formula  space group  case  functional  result  experimental value
Zr$_{8}$C$_{4}$O$_{3}$  R$\bar{3}$m  -  DFT-LDA  density ρ 7.10 g/cm^3; energy relative to competing phases 12 meV/atom; electronic DOS g(E$_{F}$) 0.33 per eV per atom  -
MoAlSi  P3212  -  r2SCAN meta-GGA  density ρ 5.91 g/cm^3; energy relative to competing phases 15 meV/atom; cohesion energy 5.03 eV/atom; electronic DOS g(E$_{F}$) 0.55 per eV per atom  -
MnB12S11O54  P1  -  r2SCAN+rVV10  density ρ 2.83 g/cm^3; energy relative to competing phases 25 meV/atom; cohesion energy 5.19 eV/atom  -
Ca$_{7}$Sr$_{6}$  R$\bar{3}$m  -  r2SCAN meta-GGA  density ρ 2.04 g/cm^3; energy relative to competing phases 13 meV/atom; cohesion energy 1.94 eV/atom; electronic DOS g(E$_{F}$) 0.62 per eV per atom  -
FeHfP  Pnma  -  r2SCAN+rVV10  density ρ 10.55 g/cm^3; energy relative to competing phases 20 meV/atom; cohesion energy 6.04 eV/atom; electronic DOS g(E$_{F}$) 0.40 per eV per atom  -
AgZrMg  P4/nmm  -  r2SCAN meta-GGA  density ρ 6.06 g/cm^3; energy relative to competing phases 4 meV/atom; cohesion energy 3.56 eV/atom; electronic DOS g(E$_{F}$) 0.32 per eV per atom  -
BiNiHf  F$\bar{4}$3m  -  r2SCAN meta-GGA  density ρ 12.35 g/cm^3; energy relative to competing phases 158 meV/atom; cohesion energy 4.67 eV/atom; electronic DOS g(E$_{F}$) 0.56 per eV per atom  -
Y15ZrSi16  Cmm2  -  r2SCAN meta-GGA  density ρ 4.54 g/cm^3; energy relative to competing phases 12 meV/atom; cohesion energy 5.34 eV/atom; electronic DOS g(E$_{F}$) 0.43 per eV per atom  -
Ti3SiN  Cmcm  -  r2SCAN meta-GGA  density ρ 4.74 g/cm^3; energy relative to competing phases -38 meV/atom; cohesion energy 5.99 eV/atom; electronic DOS g(E$_{F}$) 0.46 per eV per atom  -
GaCoNd  Pnma  spin polarization neglected  r2SCAN meta-GGA  density ρ 8.13 g/cm^3; electronic DOS g(E$_{F}$) 0.634 per eV per atom  -
YSr$_{5}$O$_{6}$  C2/m  -  r2SCAN meta-GGA  density ρ 5.25 g/cm^3; energy relative to competing phases 59 meV/atom; cohesion energy 5.49 eV/atom; electronic DOS g(E$_{F}$) 0.16 per eV per atom  -
pyrochlore Mn$_{2}$Y$_{2}$O$_{7}$  -  -  r2SCAN meta-GGA  density ρ 5.47 g/cm^3; energy relative to competing phases -76 meV/atom; cohesion energy 6.09 eV/atom  -
tetragonal BaO$_{2}$  -  -  r2SCAN meta-GGA  density ρ 5.65 g/cm^3; energy relative to competing phases -208 meV/atom; cohesion energy 4.66 eV/atom  density = 5.43 g/cm³ (tetragonal)
Ga$_{4}$NiMg  Cmcm  -  r2SCAN meta-GGA  density ρ 6.24 g/cm^3; energy relative to competing phases 41 meV/atom; cohesion energy 3.17 eV/atom; electronic DOS g(E$_{F}$) 0.30 per eV per atom  -
Sc$_{3}$RbTe$_{4}$  P6$_{3}$/mmc  -  r2SCAN meta-GGA  density ρ 5.12 g/cm^3; energy relative to competing phases 38 meV/atom; cohesion energy 4.11 eV/atom; electronic DOS g(E$_{F}$) 0.55 per eV per atom  -
V$_{48}$N$_{30}$F  R$\bar{3}$  spin polarization neglected  r2SCAN meta-GGA  density ρ 6.16 g/cm^3; cohesion energy 5.79 eV/atom; electronic DOS g(E$_{F}$) 0.528 per eV per atom  -
Ni$_{3}$Ca$_{5}$  I4/mcm  -  r2SCAN meta-GGA  density ρ 3.17 g/cm^3; energy relative to competing phases 93 meV/atom; cohesion energy 3.05 eV/atom; electronic DOS g(E$_{F}$) 0.61 per eV per atom  -
PdSO$_{3}$  P2$_{1}$/m  -  r2SCAN+rVV10  density ρ 4.44 g/cm^3; energy relative to competing phases 53 meV/atom; cohesion energy 4.17 eV/atom  -
Bi$_{2}$RhY$_{6}$  P$\bar{6}$2m  spin polarization neglected  r2SCAN meta-GGA  density ρ 6.88 g/cm^3; cohesion energy 4.58 eV/atom; electronic DOS g(E$_{F}$) 1.268 per eV per atom  -
SnRuSc  P$\bar{6}$2m  -  r2SCAN meta-GGA  density ρ 7.90 g/cm^3; energy relative to competing phases 89 meV/atom; cohesion energy 5.10 eV/atom; electronic DOS g(E$_{F}$) 0.56 per eV per atom  -
Y5Zn2  C2/c  -  r2SCAN meta-GGA  density ρ 4.87 g/cm^3; energy relative to competing phases 55 meV/atom; cohesion energy 3.55 eV/atom; electronic DOS g(E$_{F}$) 0.63 per eV per atom  -
Th$_{5}$GeS$_{4}$  Immm  -  r2SCAN meta-GGA  density ρ 9.25 g/cm^3; energy relative to competing phases 6 meV/atom; cohesion energy 6.36 eV/atom; electronic DOS g(E$_{F}$) 0.58 per eV per atom  -
Ca2MgAg3  P21/m  -  r2SCAN meta-GGA  density ρ 4.99 g/cm^3; energy relative to competing phases 4 meV/atom; cohesion energy 2.69 eV/atom; electronic DOS g(E$_{F}$) 0.50 per eV per atom  -
ScLa$_{3}$O$_{6}$  R$\bar{3}$  spin polarization neglected  r2SCAN meta-GGA  density ρ 5.61 g/cm^3; cohesion energy 7.00 eV/atom  -
Cd$_{2}$SrAs$_{2}$  P$\bar{3}$m1  -  r2SCAN meta-GGA  density ρ 5.94 g/cm^3; energy relative to competing phases -92 meV/atom; cohesion energy 2.72 eV/atom  -
hexagonal WSi$_{2}$  P6$_{2}$22  spin polarization neglected  r2SCAN+rVV10  density ρ 10.01 g/cm^3; cohesion energy 6.27 eV/atom  WSi2 (CrSi2 type (C40), P6222): density = 10.12 g/cm³ (X-ray density)
Sr$_{2}$Na$_{3}$SbO$_{6}$  C2/m  -  r2SCAN meta-GGA  density ρ 4.41 g/cm^3; energy relative to competing phases 15 meV/atom; cohesion energy 4.40 eV/atom  -
DyP  Fm-3m  -  GGA-PBEsol  density ρ 7.35 g/cm^3; energy relative to competing phases -228 meV/atom; electronic DOS g(E$_{F}$) 0.12 per eV per atom  density = 7.107 g/cm³ (X-ray)
Ni$_{8}$Co$_{8}$Si$_{32}$Cl  P4/mmm  spin polarization neglected  r2SCAN meta-GGA  density ρ 4.98 g/cm^3; cohesion energy 4.87 eV/atom; electronic DOS g(E$_{F}$) 0.204 per eV per atom  -
PdY$_{2}$BaO$_{5}$  P4/mbm  -  r2SCAN meta-GGA  density ρ 6.68 g/cm^3; energy relative to competing phases -2 meV/atom; cohesion energy 6.13 eV/atom  -
TlPdLa  P$\bar{6}$2m  -  r2SCAN meta-GGA  density ρ 10.11 g/cm^3; energy relative to competing phases -33 meV/atom; cohesion energy 4.12 eV/atom; electronic DOS g(E$_{F}$) 0.71 per eV per atom  -
ZrCuAgTe$_{3}$  C2/m  -  r2SCAN meta-GGA  density ρ 6.64 g/cm^3; energy relative to competing phases 19 meV/atom; cohesion energy 3.79 eV/atom  -